DFT results

Meep, on r²SCAN+rVV10 with the gap of HSE06 gives AcLaO₂Te (Cmcm, orthorhombic) a flat-lens zone efficiency at λ = 532 nm of 67 %.

Meep, on r²SCAN+rVV10 with the gap of HSE06 gives LiLa3Y3Al3Te2Se12 (P3) a flat-lens zone efficiency at λ = 532 nm of 78 %.

Meep, on r²SCAN with the gap of HSE06 predicts that Pb2HfTiO6 (P4mm) has a flat-lens zone efficiency at λ = 532 nm of 57 %.

Meep, on r²SCAN with the gap of HSE06 gives anatase (titanium(IV) oxide) a flat-lens zone efficiency at λ = 532 nm of 51 %.

Meep, on r²SCAN with the gap of HSE06 predicts that 24R-carborundum has a flat-lens zone efficiency at λ = 532 nm of 65 %.

Meep, on r²SCAN with the gap of G₀W₀@r²SCAN predicts that germanium(IV) selenide (I4̄2d, tetragonal) (gap: G0W0, wavelength: 532, pitch: 239, height: 266) has a flat-lens zone efficiency at λ = 532 nm of 71 %.

Meep, on r²SCAN with the gap of HSE06 predicts that SrYTiN3 (C2/c) has a flat-lens zone efficiency at λ = 532 nm of 68 %.

Meep, on r²SCAN with the gap of HSE06 gives AgHg₃NbO₁₂Ti₃ (R3̄, rhombohedral) a flat-lens zone efficiency at λ = 532 nm of 66 %.